{"compound": "MoNi2Si3", "space_group": "R3m, #160", "system": "(11-20)-oriented surface, 5.6 Å thick", "method": "DFT-PBEsol", "electronic DOS in a window of about ±0.2 eV centered on the Fermi energy [states/eV per atom]": 0.808}
{"compound": "AlCa2F8", "space_group": "C2/m, #12", "system": "(100)-oriented surface, 8.8 Å thick", "method": "DFT-r2SCAN", "electron work function [eV]": 8.04}
{"compound": "Li2MnSe4Sn", "space_group": "I-4, #82", "system": "Ag-for-Mn substitution, substituted fraction x = 1/4", "method": "DFT-r2SCAN", "remark": "doubtful: the moment doesn't fit the electron count, so bands are partly filled on this k-mesh", "net spin magnetisation per cell [μB]": 4.592, "largest local magnetic moment (spin contribution) [μB]": 4.412}
{"compound": "Cu4GaTe5", "space_group": "R3m, #160", "system": "(11-20)-oriented surface, 4.2 Å thick", "method": "optB88-vdW", "remark": "doubtful", "electron work function [eV]": 5.33}
{"compound": "thulium (Tm)", "system": "(001) slab, about 8 Å thick, with lanthanum in place of the outermost thulium", "method": "HSE03", "electron work function [eV]": 2.74}
{"compound": "Ga4Al3As7", "space_group": "Imm2", "system": "neutral Al interstitial, 28-atom cell", "method": "DFT-PBEsol", "remark": "doubtful", "net spin magnetisation per cell [μB]": 0.285, "largest local magnetic moment (spin contribution) [μB]": 0.073}
{"compound": "Hf2Ir", "space_group": "I4/mmm", "system": "(001) surface, 20.8 Å film", "method": "DFT-r2SCAN", "electron work function [eV]": 4.29}
{"compound": "epsilon-tricobalt nitride", "system": "B-for-N substitution, substituted fraction x = 1/6", "method": "MACE-MPA-0 (machine-learned potential)", "substitution energy E_sub [eV]": -0.23}
{"compound": "HfMnPd6", "space_group": "P4/mmm", "system": "Li substituting for Pd (next to 4 Hf and 8 Pd), 1 in 24", "method": "DFT-r2SCAN", "electronic DOS in a window of about ±0.4 eV centered on the Fermi energy [states/eV per atom]": 0.550, "degree of spin polarisation around E_F [%]": 2.57, "net spin magnetisation per cell [μB]": 18.12, "largest local magnetic moment (spin contribution) [μB]": 4.349}
{"compound": "perovskite O3SmV", "system": "(001)-oriented surface, 5.4 Å thick", "method": "DFT-PBEsol", "magnetic moment [μ_B/atom]": 1.40}
{"compound": "NTaV2", "space_group": "C2/m, #12", "method": "TM", "remark": "doubtful: it includes the strain energy of another functional's geometry", "E_f [eV/atom]": -0.78}
{"compound": "trinickel silicide (Ni3Si)", "space_group": "Pm-3m, #221", "system": "Pd-for-Si substitution, substituted fraction x = 1/8", "method": "DFT-r2SCAN", "unit-cell parameter a [Å]": 3.485, "avg. dopant–NN distance (12 neighbors) [Å]": 2.531, "change in average atomic volume [%]": 1.744}
{"compound": "ordered Al0.375In0.625P", "space_group": "C2/m, #12", "method": "DFT-HSE06", "remark": "doubtful: it includes the strain energy of another functional's geometry", "E_f [eV/atom]": -0.07}
{"compound": "LaO9Sc3Y2", "space_group": "Cm, #8", "method": "DFT-r2SCAN", "average nearest-neighbor distance around Y (CN = 7) [Å]": 2.346}
{"compound": "MoSSeTe2W", "space_group": "Pm, #6", "method": "PET-OMat-S+D3(BJ) (machine-learned potential)", "average volume per atom [Å³ per atom]": 22.0}
{"compound": "Sc2CoSi2", "space_group": "C2/m", "system": "(010) surface, 5.9 Å film", "method": "DFT-HSE06", "calculated bandgap energy [eV]": 0.00}